Simulation summary

In experiments on CuGaSe2 (I-42d), the formation enthalpy is -316.6 kJ/mol.
Task: estimate the MACE-MPA-0 (machine-learned potential) result for CuGaSe2 [I41/amd].
Answer: enthalpy of formation -0.3 eV/atom

Task: estimate the PBEsol result for Pd4SiGe3 [Pm, No. 6].
Answer: V/N 16 Å3/atom